Computed values

formula; case; functional; result
gaseous BiI⁺; doublet, cation of: bismuth monoiodide; ωB97X-D3(BJ); r(Bi-I) 2.606 Å
gaseous BiI2; name: bismuth diiodide; ωB97X-D3(BJ); "centre-to-ligand Bi–I distance 2.723 Å; I–Bi–I valence angle 99 degrees"